Computed values

SCAN run on C₈H₆I₄ in P1̄, at 1.5 GPa finished: reciprocal of the direction-averaged inverse hole effective mass = 0.959 m0